First-principles data

Compound	Space group	System	Theory	Remark	Result
rhombohedral ZnSiCS	#160	-	PBEsol	-	orientationally averaged effective hole mass (harmonic average) 0.478 m_0; Hill shear modulus 84.38 GPa; isotropic Young's modulus in the Voigt–Reuss–Hill (VRH) scheme 210.1 GPa; single-crystal elastic constant C11 266.7 GPa; single-crystal elastic constant C12 66.89 GPa
monoclinic Na2CdSnSe4	#12	-	revPBE	doubtful: the gap is so narrow that the bands may be inverted	orientationally averaged effective hole mass (harmonic average) 0.746 m_0
TiNiSi	F-43m	-	PBE	-	orientationally averaged effective hole mass (harmonic average) 1.128 m_0; Hill shear modulus 92.73 GPa; isotropic Young's modulus in the Voigt–Reuss–Hill (VRH) scheme 232.3 GPa; single-crystal elastic constant C11 262.8 GPa; single-crystal elastic constant C12 103.3 GPa
Hf2SnS5O	-	sheet	PBE	-	orientationally averaged effective hole mass (harmonic average) 0.339 m_0
monoclinic NaSbO2	#15	-	TPSS	-	orientationally averaged effective hole mass (harmonic average) 0.918 m_0
monoclinic CdMg2ZnS3Se	#8	-	r2SCAN	-	orientationally averaged effective hole mass (harmonic average) 0.556 m_0; energy of mixing ΔE_mix (reference states: CdZn3S3Se and CdMg3S3Se, both in space group R3m) 5.794 meV atom⁻¹
InS	P63/mmc	-	PBEsol	-	orientationally averaged effective hole mass (harmonic average) 0.234 m_0
ScCu2InO4	C2/m	-	PBEsol+U	doubtful	orientationally averaged effective hole mass (harmonic average) 2.886 m_0
monoclinic Cs4HfZrIBr11	#8	-	PBEsol	-	orientationally averaged effective hole mass (harmonic average) 1.024 m_0; energy of mixing ΔE_mix (reference states: Cs4HfZrI12 and Cs4HfZrBr12, both in space group R-3m) 2.778 meV atom⁻¹
InGa2AlO6	R3	-	PBE+D3	doubtful	orientationally averaged effective hole mass (harmonic average) 1.499 m_0
trigonal Al5GaN6	#157	-	PBEsol	-	orientationally averaged effective hole mass (harmonic average) 0.630 m_0; Hill shear modulus 116.8 GPa; isotropic Young's modulus in the Voigt–Reuss–Hill (VRH) scheme 293.4 GPa; single-crystal elastic constant C11 372.8 GPa; single-crystal elastic constant C12 135.4 GPa
InAlGaAs3	C2221	-	r2SCAN	-	orientationally averaged effective hole mass (harmonic average) 0.152 m_0; Hill shear modulus 38.95 GPa; isotropic Young's modulus in the Voigt–Reuss–Hill (VRH) scheme 98.13 GPa; frequency of the highest optical mode at Γ in the computed cell 349.4 cm-1